DFT results

ωB97M-V//ωB97X-D3(BJ) predicts that the gas-phase dissociation NEt⁻ → H2CN + CH3⁻ (parent molecule: ethylnitrene) (remark: not checked against measurements) has a dissociation energy at 0 K of 1.13 eV.

spin-polarized r2SCAN+rVV10 on geometries relaxed without spin gives a ferroelectric Pca2_1 Hf0.5Zr0.5O2(001) film sandwiched between W-terminated WN(0001) electrodes under short-circuit conditions (8 cation planes thick, ordered alloy, NiAs-type WN strained to fit the film, abrupt single-domain model, polarization counted from cubic fluorite) (remark: the same calculation in HSE06 missed its lab check; the electrode is strained by up to 7.2%) an electron barrier (interface that the polarization points away from) of 2.12 eV, an electron barrier (interface that the polarization points toward) of 2.05 eV, a hole barrier (interface that the polarization points away from) of 2.50 eV and a hole barrier (interface that the polarization points toward) of 2.57 eV.

r²SCAN predicts that the substitutional Ti-Ti pair on Ru sites in hexagonal Ru in P63/mmc (96-site supercell, 4.19 Å apart, on lattice sites 4.27 Å apart, sharing 3 host neighbours) has a change in the relaxation volume on pairing of 0.2 Å³, a largest displacement of a host atom of 0.04 Å, a Bader charge of Ti of 1.42 e, a shortest Ti-Ru distance of 2.64 Å and a displacement of Ti off the lattice site of 0.04 Å.

DD-RSH-CAM gives a Re-for-Zr substitution in ferroelectric orthorhombic ZrO2 a distance from the Re atom to its nearest neighbour, O (charge -1) of 2.02 Å, a displacement of the Re atom from the lattice site (charge -1) of 0.41 Å, a distance from the Re atom to its nearest neighbour, O (charge -3) of 2.07 Å and a displacement of the Re atom from the lattice site (charge -3) of 0.74 Å.

r2SCAN+rVV10 predicts that the HF-exposed hydroxylated wurtzite ZnO(0001) surface (initially 5.6 bridging OH per nm², 1.8 HF per nm² adsorbed) (1.08 nm² cell) (remark: a rebuilt layer, which a real surface needn't reach; the polar slab has an unscreened field) has a shift of the vacuum level from the unmodified surface (against the potential deep in the slab) of 1.19 eV.

r2SCAN with HSE06 band edges + a polaron self-interaction correction predicts that a Br-for-O substitution in triclinic ordered Hf0.5Zr0.5O2 in P-1 (an ordered alloy, on the 2i site with 1 Hf + 2 Zr + 1 O neighbours at a mean 2.20 Å) (remark: such peaks were too low in GaN; this method missed its lab check on levels) has an emission peak if radiative (hole capture at charge 0) of 3.84 eV.

r2SCAN+rVV10 gives the etch step (*O)3Si(CH3) + HF(g) + H2O(g) → (*O)3SiF + CH4(g) + H2O(g) (HF replacing CH3, with H2O as the proton's relay) on amorphous SiO2 with 4.1 × 10¹⁴ Si-CH3 groups/cm² (at the Si that starts bonded to O at 1.61, O at 1.64, O at 1.66 and C at 1.84 Å, whose 1.84 Å bond breaks, 1.45 nm² cell) (remark: one patch of a glass that a learned potential made; one site of one small amorphous model) a zero-point correction to the activation barrier (from the adsorbed state) of -0.08 eV, a zero-point correction to the transition-state energy (relative to the separated reactants) of 0.11 eV and a zero-point correction to the co-adsorption energy of both molecules before reaction of 0.18 eV.

RPBE//rev-vdW-DF2 gives Rh(CH3NC(CH2)NCH3)(CO)2 adsorbed on Si-terminated MnP-type RhSi(011) (axes b < a < c) (remark: the same calculation in rev-vdW-DF2 missed its lab check) a formation energy (against Rh(s), CH4(g), NH3(g), H2O(g) and H2(g)) of 8.78 eV.